DFT-r2SCAN run on Ba2 Ca1 O3 S3 Zn3 in R3, #146, -4.5% equibiaxial strain in (0001), other strain components zero finished: mean nearest-neighbour (NN) spacing = 2.109 Å, minimum first-shell distance around Ba = 2.452 Å, largest Ba–ligand distance in the first coordination shell = 2.462 Å
DFT-r2SCAN run on C4 Hf1 Si1 Ti2 in P3m1, #156, +1.6% equibiaxial strain in (0001), other strain components zero finished: mean nearest-neighbour (NN) spacing = 2.004 Å, minimum first-shell distance around Si = 1.858 Å, largest Si–ligand distance in the first coordination shell = 2.045 Å
DFT-r2SCAN run on Y2C electride in R-3m, +1.5% shear strain between [11-20] and [1-100] finished: mean nearest-neighbour (NN) spacing = 2.476 Å, minimum first-shell distance around C = 2.476 Å, largest C–ligand distance in the first coordination shell = 2.496 Å
DFT-r2SCAN run on Al1 Mo3 in Cmcm, #63, in the unit cell of Ta3Al finished: mean nearest-neighbour (NN) spacing = 2.700 Å, average distance from the Mo site to its 14 nearest neighbors = 3.037 Å
DFT-r2SCAN run on orthorhombic Bi2SiO5 in Cmc21, #36, -1.5% equibiaxial strain in (100), other strain components zero finished: mean nearest-neighbour (NN) spacing = 1.893 Å, minimum first-shell distance around Si = 1.605 Å, largest Si–ligand distance in the first coordination shell = 1.656 Å
DFT-r2SCAN run on Ga1 Hf1 Ir1 in F-43m, #216 finished: mean nearest-neighbour (NN) spacing = 2.657 Å, unit-cell edge length a = 6.136 Å, average distance from the Ga site to its 4 nearest neighbors = 2.657 Å
DFT-r2SCAN run on As1 Au3 Te4 in I-42m, #121, +2.25% equibiaxial strain in (001), other strain components zero finished: mean nearest-neighbour (NN) spacing = 2.746 Å, minimum first-shell distance around As = 2.768 Å, largest As–ligand distance in the first coordination shell = 2.768 Å
DFT-HSE06 run on Mg4 Se5 Zn1 in R3m, #160, +3% [1-100] uniaxial strain, lateral dimensions fixed finished: mean nearest-neighbour (NN) spacing = 2.562 Å, minimum first-shell distance around Mg = 2.582 Å, largest Mg–ligand distance in the first coordination shell = 2.604 Å
r2SCAN+rVV10 run on Al1 Sb1 Sn1 Te4 in R3m, #160, in the unit cell of ScSnSbTe4 finished: mean nearest-neighbour (NN) spacing = 2.963 Å, average distance from the Al site to its 6 nearest neighbors = 2.907 Å
DFT-r2SCAN run on Ag1 Al3 P2 Te2 in P-4m2, #115, in the unit cell of AgAl3As2Te2 finished: mean nearest-neighbour (NN) spacing = 2.548 Å, average distance from the P site to its 4 nearest neighbors = 2.454 Å
DFT-r2SCAN run on Al4 As3 In1 N2 in R3m, #160, in the unit cell of InGa4N2As3 finished: mean nearest-neighbour (NN) spacing = 2.219 Å, average distance from the Al site to its first coordination shell = 2.311 Å
DFT-r2SCAN run on Si9 Sn1 in R3m, #160, in the unit cell of GeSi9 finished: mean nearest-neighbour (NN) spacing = 2.333 Å, average distance from the Sn site to its 4 nearest neighbors = 2.483 Å
DFT-r2SCAN run on Al2 F6 Pd1 in Fm-3m, #225, in the unit cell of PdTl2F6 finished: mean nearest-neighbour (NN) spacing = 2.166 Å, average distance from the Al site to its 12 nearest neighbors = 3.029 Å
DFT-r2SCAN run on Ag1 As1 Ca1 in F-43m, #216, in the unit cell of CaAgSb finished: mean nearest-neighbour (NN) spacing = 2.944 Å, average distance from the As site to its 4 nearest neighbors = 2.944 Å
DFT-r2SCAN run on BaSeI in Immm, on the lattice of BaTeI finished: mean nearest-neighbour (NN) spacing = 3.143 Å, average distance from the Se site to its first coordination shell = 2.398 Å
DFT-r2SCAN run on C1 Ca1 Cs1 F1 O3 in P-6m2, #187, in the unit cell of CsSrCO3F finished: mean nearest-neighbour (NN) spacing = 1.880 Å, average distance from the Ca site to its 8 nearest neighbors = 2.639 Å
DFT-r2SCAN run on Ag1 Ir2 La2 in Immm, #71, in the unit cell of La2Ir2Cu finished: mean nearest-neighbour (NN) spacing = 2.788 Å, average distance from the Ag site to its 4 nearest neighbors = 2.677 Å
DFT-HSE06 run on Al1 In1 N4 Sc2 in P4mm, #99, +2.25% equibiaxial strain in (001), other strain components zero finished: mean nearest-neighbour (NN) spacing = 2.127 Å, minimum first-shell distance around In = 2.175 Å, largest In–ligand distance in the first coordination shell = 2.314 Å
DFT-HSE06 run on Al1 O3 Y1 in R-3c, #167, +2.4% equibiaxial strain in (0001), other strain components zero finished: mean nearest-neighbour (NN) spacing = 1.991 Å, minimum first-shell distance around Al = 1.923 Å, largest Al–ligand distance in the first coordination shell = 1.923 Å
DFT-r2SCAN run on Ca5 Se4 Te1 in I4/m, #87, -3% equibiaxial strain in (001), other strain components zero finished: mean nearest-neighbour (NN) spacing = 2.871 Å, minimum first-shell distance around Te = 3.022 Å, largest Te–ligand distance in the first coordination shell = 3.026 Å
DFT-HSE06 run on RbTlCuAuI4 in C2, +1% uniaxial strain along [100], other dimensions held finished: mean nearest-neighbour (NN) spacing = 2.791 Å, minimum first-shell distance around Cu = 2.460 Å, largest Cu–ligand distance in the first coordination shell = 2.827 Å
DFT-PBEsol run on Hg2 Pb1 S1 Se1 Te1 in P21, #4, in the unit cell of CdHg2TeSSe (remark: doubtful) finished: mean nearest-neighbour (NN) spacing = 2.571 Å
DFT-r2SCAN run on Ni3Zn in Pm-3m, on the lattice of Ni3Al finished: mean nearest-neighbour (NN) spacing = 2.493 Å, average distance from the Zn site to its 12 nearest neighbors = 2.493 Å
DFT-r2SCAN run on As1 Ga2 In1 Sb2 in P3m1, #156, -4.5% equibiaxial strain in (10-10), other strain components zero finished: mean nearest-neighbour (NN) spacing = 2.538 Å, minimum first-shell distance around Ga = 2.503 Å, largest Ga–ligand distance in the first coordination shell = 2.593 Å